As on Ga's site next to O on As's site in zinc-blende GaAs [F-43m] (charge 0, spin 1/2, about C3v symmetry, nucleus: As with 4 Ga at 2.45 to 2.51 Å, 4.54 Å from the atom with the most spin, mean of 6 alike) was studied in PBEsol on HSE06 geometries (remark: this charge is never the stable one; the cell is far too small for this state), where its CQ(⁷⁵As) equals -28.3 MHz and its spin density integrated over the atom's Voronoi cell equals 0.013 electrons.